Simulation summary

Task: estimate the HSE06 on r2SCAN geometries result for an O atom (bonded to 3 In and 1 Ga at 1.90 to 2.44 Å) in amorphous In-Ga mixed oxide with a molar In-to-Ga ratio of 2:1 (pristine structure from quench run 1) (remark: such values missed their lab check; a learned potential made the glass).
Answer: oxygen-17 quadrupolar coupling C_Q -2.80 MHz

Task: estimate the DFT-HSE06 result for interstitial H next to interstitial H in β-Si3N4 (space group P63/m) (charge -1, spin 1/2, about Cs symmetry, nucleus: Si with 4 N at 1.70 to 1.74 Å, 3.13 Å from the atom with the most spin) (remark: this charge is never the stable one; the isotropic part lacks core polarization).
Answer: ²⁹Si isotropic hyperfine coupling constant -114 MHz and ²⁹Si anisotropic hyperfine parameter b (with A∥ = a + 2b) -6.43 MHz